H-passivated Si(001)-2×1, band of the Si-H stretch of SiH bonded to three Si (one mode per cell) at the reacting site after the step BH3(g) + H* → BH2* + H2(g) (at a surface Ge atom next to Si), cell area 2.4 nm² / r2SCAN+rVV10 (remark: the product may have lower forms) / mean length of the stretching bonds: 1.486 Å / Cartesian force constant between the bond's two atoms (along the bond): 16.6 eV/Å²
amorphous SiO$_{2}$ with 4.1 OH/nm², band of the Si-O stretch of OH bonded to Si (mixed with the motion of the slab's own bonds; 3 modes per cell) at the reacting site before the step O-H* + SiMe3Cl → O-SiMe3* + HCl, cell area 1.5 nm² / r2SCAN+rVV10 (remark: one small patch, and a learned potential made the glass) / mean length of the stretching bonds: 1.618 Å / Cartesian force constant between the bond's two atoms (along the bond): 28.5 eV/Å² / share of the named motion in the band: 61 %